First-principles data

## ordered inverse spinel zinc orthostannate (P4_122), substitutional potassium impurity at the zinc site, on the 4c site with 4 O neighbours at a mean 1.99 Å, with the pure elements as reservoirs
r2SCAN with HSE06 band edges results
remark: not converged with the cell's size; not checked against measurements
defect formation energy at mid-gap: 2.39 eV
thermodynamically stable charge state at EF = E_VBM + Eg/2: -1 e

## interstitial F in the subsurface of Si-terminated ZrSi2(021), axes c < a < b, the most weakly bound atom of an adsorbed layer of 9.8 F atoms/nm² (6 per cell), with the others left on the surface, most stable site up to 2.58 Å deep
rev-vdW-DF2 results
remark: this method missed its lab check on pure metals; metastable, as a structure with a displaced host atom lies lower
energy relative to the adsorbed state F*: 2.76 eV

## interstitial O in amorphous In-Ga oxide (In:Ga = 1:5), at a site where it rests at charge 0 as a peroxide ion, with O bonded to Ga at 2.00 Å, Ga at 2.09 Å, and O bonded to Ga at 1.87 Å, Ga at 1.99 Å
DFT-r2SCAN results
remark: a learned potential made the glass; not checked against measurements, and a related check on crystals missed; a single hole may be bound too weakly; one site in one model
(1-/2-) level's depth below the conduction band minimum: 1.49 eV
(1-/2-) level relative to the valence band maximum: 0.60 eV

## LaF3(0001), ligand transfer F* + SiHCl(CH3)2 → H* + SiFCl(CH3)2, which hands H to a top La atom (originally bonded to 9 F), 1.33 nm² cell
rev-vdW-DF2//r2SCAN+rVV10 results
remark: r2SCAN+rVV10 missed its lab check on barriers; a higher saddle may lie on the way; a lower path may exist; the barrier may be largely the molecule's release from another site; the saddle covers only a later part of the step
Ea from the adsorbed state: 1.11 eV
relative energy of the transition state, with the separated reactants as zero: 0.64 eV
overall energy barrier, desorption included (largest energy rise from any state to any later state): 1.49 eV

## gaseous Co(CO)2(NO)(thf), name: dicarbonyl(nitrosyl)(tetrahydrofuran)cobalt
G0W0@ωB97X-D3(BJ)//ωB97X-D3(BJ) results
remark: not checked against measurements; spin-contaminated
ionisation energy of occupied level 7, counted from the highest, degenerate levels grouped: 11.2 eV
ionisation energy of occupied level 8, counted from the highest, degenerate levels grouped: 11.2 eV
ionisation energy of occupied level 9, counted from the highest, degenerate levels grouped: 12.7 eV
ionisation energy of occupied level 10, counted from the highest, degenerate levels grouped: 12.9 eV
ionisation energy of occupied level 11, counted from the highest, degenerate levels grouped: 13.3 eV
ionisation energy of occupied level 12, counted from the highest, degenerate levels grouped: 13.4 eV

## amorphous HfO2 on amorphous InGaZnO4, O atom (bonded to 1 H at 0.97 Å, 1 Ga at 1.94 Å, 1 Zn at 2.06 Å and 1 In at 2.29 Å; bonded to the added H; 5.5 Å into the amorphous InGaZnO4 from the interface) at an O vacancy with added 2 H (charge +2; 5.1 Å into the amorphous InGaZnO4 from the interface) in a stack
PBEsol ΔSCF on HSE06 geometries results
remark: atoms' shifts narrowly missed their lab check; one small model of the interface; includes a wider rearrangement of the stack; the passivant doesn't stay bonded at the defect
change in the same atom's O 1s binding energy on introducing the defect: 2.36 eV
O 1s initial-state shift referenced to the same atom without the defect: 1.82 eV
O 1s chemical shift due to final-state effects, relative to the same atom in the defect-free system: 0.54 eV

## hafnium diboride (P6/mmm), substitutional platinum impurity at the boron site, rich limits set by the pure elements or spontaneous vacancies, ignoring other compounds
optB86b-vdW on r2SCAN geometries results
remark: not checked against measurements; may not be converged with the cell's size
solution energy of Pt under Hf-rich conditions, relative to bulk Pt: 2.47 eV
solution energy of Pt under B-rich conditions, relative to bulk Pt: 4.03 eV

## In vacancy near the interface of pseudomorphic In0.5Ga0.5As on InP(001), 2.2 Å into the In0.5Ga0.5As from interface 1, at a site bonded to 4 As
DFT-HSE06 results
remark: one site in one model; a broken-symmetry spin state
total spin magnetisation in charge state -1: 0.00 Bohr magnetons
d_min(As–As) across the vacancy, q = -1: 3.70 Å
maximum on-site spin moment from Hirshfeld partitioning, on As, charge state -1: -0.49 Bohr magnetons